Calculated properties

| crystal | symmetry | system | method | remark | result |
|---|---|---|---|---|---|
| B82-Zr2Al | P63/mmc | r2SCAN structure | LAK | - | mean Fermi velocity 3.94 ×10⁵ m/s |
| van der Waals heterostructure of monolayer ZrSe₂ on polar monolayer Ga₂Se₃ (α-In₂Se₃ structure) | - | commensurate 1×1/1×1 heterobilayer, strain applied to the polar layer, whose dipole points at ZrSe₂ on its 4-fold coordinated face | rev-vdW-DF2 | not checked against measurements; rough, as the gap is nearly or fully closed | valence band maximum relative to the vacuum above -5.372 eV; conduction band minimum relative to the vacuum above -5.373 eV |
| hydroxylated (0001) surface of α-quartz SiO₂, initially with 9.7 geminal silanol groups nm⁻², after adsorbing 2.8 HF nm⁻² | - | 1.44 nm² supercell | r²SCAN+rVV10 | - | number of broken back bonds in the cell 0.0 |
| Si(111) with one Cl on each top Si atom | - | etch step (*Si)3SiCl + H2O(g) + H2O(g) → (*Si)3Si(OH) + HCl(g) + H2O(g) (H2O replacing Cl, with a second H2O as the proton's relay), 1.15 nm² supercell | ωB97M-V//r²SCAN+rVV10 with a CCSD(T) cluster correction | r2SCAN+rVV10 missed its lab check on barriers | activation barrier (from the adsorbed state) 0.99 eV; transition-state energy (relative to the separated reactants) 0.54 eV; reverse barrier (from the adsorbed products) 0.99 eV; overall barrier (largest rise from any state to a later one, desorption included) 1.08 eV |
| O-site N dopant in low-density a-InGaZnO₄ (5.24 g/cc) | - | first shell of the O site before the defect is introduced: Ga at 1.83 Å, Zn at 1.98 Å, In at 2.05 Å | HSE06 (relaxed in HSE06) | a learned potential made the glass; not checked against measurements, and a related check on crystals missed; the RPA puts such levels lower in energy; one site in one model | transition level below conduction band (+1/-1) 1.47 eV |
| reaction Ru(CH3NC(CH3)NCH2)(Me-amd)(CO)2* → Ru(Me-amd)(CO)2* + CH3NC(CH3)NCH2* on Ru(0001) | - | Me-amd: N,N'-dimethylacetamidinate | rev-vdW-DF2 | this method puts whole depositions too far uphill | reaction energy (each species adsorbed separately) -0.60 eV |
| the reaction C2H4* → CH2CH* + H* on Ir(111) precovered with 7.8 CH per nm² | - | 1.03 nm² cell | RPBE//rev-vdW-DF2 | not checked against measurements | reaction energy (each species adsorbed separately) 0.05 eV |
| TiSi2 | Fddd | randomly placed Ti atoms on Si sites, 11.9 per 100 lattice sites, or 18% of the Si sites, atoms at rest, averaged over directions | PBEsol + Kubo-Greenwood | not checked against measurements; a cell changed shape, which a film might not allow | residual resistivity 167 μΩ cm; residual resistivity per defect concentration 14 μΩ cm per % of sites |
| Rh | Fm3̄m, #225 | freestanding (111) thin film (t = 0.22 nm), 1 ML thick | RPBE on rescaled r²SCAN geometries | - | density of states at the Fermi level 2.30 states/(eV atom) |
| corundum (Al₂O₃) | - | Ir substituting for Al, spin-polarized, total moment 0 μB at charge state 0 and 1 μB at charge state -1 | DFT-HSE06 | - | mass-weighted displacement ΔQ between the charge states (0/-1) 1.84 amu^½ Å; largest displacement of an atom between the charge states (0/-1) 0.24 Å |
| non-crystalline In₂O₃ | - | In atom (bonded to 6 O; 2.60 Å from the defect) at interstitial H (charge +1; as a hydroxyl; nearest metals In at 2.5 Å, In at 2.5 Å, In at 2.6 Å, In at 2.7 Å and In at 2.8 Å) | DFT-r2SCAN | such values missed their lab check, which had only other elements; a learned potential made the glass | quadrupole coupling C_Q of ¹¹⁵In -178 MHz; field-gradient asymmetry η 0.55 |
| InCl₃/NiSi(010), clean surface, Pnma setting (b shortest) | - | molecular adsorbate, areal density 0.89 nm⁻² | r²SCAN+rVV10 | partly dissociated, with a bond stretched by over 18%; the thin slab distorts; the surface is metastable, as it has a lower form; at best metastable, as a reacted form is lower in r2SCAN+rVV10 | shortest bond from adsorbate In to surface Si 2.65 Å; shortest bond from adsorbate Cl to surface Ni 2.34 Å; shortest bond from adsorbate Cl to surface Si 2.16 Å; largest change in In-Cl bond length on adsorption 0.599 Å |